Simulation summary

Within r2SCAN meta-GGA, Ru-vacancy-assisted migration of Ru-site Ag in ruthenium metal (path: the lowest for long-range travel) (remark: a rival form or path lies close; the same calculation in PBEsol missed its lab check) is found to have a migration volume (positive if pressure raises the barrier) of 2.7 Å³, a slope of the migration barrier with tensile biaxial strain in the (001) plane of -104 meV/%, a slope of the migration barrier with tensile strain under uniaxial stress along [100] (minimum over orientations) of -72 meV/% and a slope of the migration barrier with tensile strain under uniaxial stress along [100] (maximum over orientations) of 8 meV/%. Within r2SCAN meta-GGA, Al-vacancy-assisted migration of Al-site Y in aluminum nitride (path: the lowest for long-range travel within one plane, charge -3) (remark: a rival form or path lies close; not checked against measurements) is found to have a migration volume (positive if pressure raises the barrier) of -0.2 Å³, a slope of the migration barrier with tensile biaxial strain in the (001) plane of 205 meV/%, a slope of the migration barrier with tensile strain under uniaxial stress along [100] (minimum over orientations) of 7 meV/% and a slope of the migration barrier with tensile strain under uniaxial stress along [100] (maximum over orientations) of 180 meV/%. Within r2SCAN meta-GGA, diffusion of interstitial Mg in diamond (carbon) (path: the lowest for long-range travel, charge +2) (remark: this method missed its lab check) is found to have a migration volume (positive if pressure raises the barrier) of 1.4 Å³, a slope of the migration barrier with tensile biaxial strain in the (001) plane of -68 meV/%, a slope of the migration barrier with tensile strain under uniaxial stress along [110] (minimum over orientations) of -176 meV/% and a slope of the migration barrier with tensile strain under uniaxial stress along [110] (maximum over orientations) of 108 meV/%. Within HSE06 hybrid DFT, O-vacancy-assisted migration of O-site F in rutile germanium oxide (path: the lowest for long-range travel along one line, charge +3) (remark: the pair may not be bound; a rival form or path lies close; not checked against measurements) is found to have a migration volume (positive if pressure raises the barrier) of 2.1 Å³, a slope of the migration barrier with tensile biaxial strain in the (001) plane of 36 meV/%, a slope of the migration barrier with tensile strain under uniaxial stress along [100] (minimum over orientations) of -14 meV/% and a slope of the migration barrier with tensile strain under uniaxial stress along [100] (maximum over orientations) of 34 meV/%.